DFT results

A neutral Si vacancy in Sn2Ge5Si (R3m) (32-atom cell) was studied in DFT (r2SCAN), where its average outward relaxation of the first-neighbor shell around the defect equals -0.470 Å and its maximum atomic displacement in the host lattice equals 1.874 Å.

trigonal tantalum niobium vanadium nitride (TaNbVN3) (P3) was studied in DFT (PBEsol), where its a equals 5.083 Å and its unit-cell edge length c equals 2.808 Å.

The (11-20) surface of TlInP2 (R3m) (6.4 Å film) was studied in DFT (PBE), where its avg. NN distance rNN equals 2.575 Å, its extent of the slab's atomic coordinates along the surface normal equals 4.795 Å and its shortest nearest-neighbor distance equals 2.544 Å.

Within WC, monoclinic ordered PbHf0.75Zr0.25S3 (Pm) is found to have an effective mass of electrons of 0.67 m_e.

Within rVV10, triclinic Y3Na3Se2S4 (P-1) (remark: doubtful: it includes the strain energy of another functional's geometry) is found to have a ΔHf of -1.9 eV per atom.

Within DFT (PBEsol), triclinic sodium manganese oxide (NaMnO2) (P-1) is found to have an a of 2.831 Å, a b of 3.177 Å and a unit-cell edge length c of 5.512 Å.

Within MACE-MPA-0 (machine-learned potential), the (100) facet of tetragonal tin antimonide (SnSb) (I-4m2) (8.9 Å thick) is found to have a surface formation energy of 0.3 J m⁻².

the orthorhombic ordered Zr0.5Ti0.5Si2(010) surface (Amm2) (3.6 Å thick) was studied in revPBE, where its theoretical energy gap equals 0.0 eV.

A Zn-for-Ga substitution (Zn_Ga) in trigonal Ge2SbGaTe5 (P3m1) (1 out of 4) was studied in rev-vdW-DF2, where its a equals 4.190 Å, its unit-cell edge length c equals 16.74 Å, its doped-site bond distance d_avg, averaged over the 6 nearest neighbours equals 2.963 Å and its relative change in volume per atom equals -0.010 %.

the monoclinic ordered Sc0.5In0.25Ga0.25N(010) surface (P2_1/m) (7.9 Å thick) was studied in DFT (PBEsol), where its EA equals 3.4 eV.

Within PET-OMAD-S (machine-learned potential), a freestanding sheet of ordered SnTe1.25S0.25Se0.5 is found to have a ΔHf of -0.2 eV per atom.

Within PW91, La substituting for Ba in Ba2CaWO6 (I4/m) (1 in 6) (remark: doubtful) is found to have a total spin moment per cell of 0.165 μ_B and a largest single-site spin moment (m_max) of 0.041 μ_B.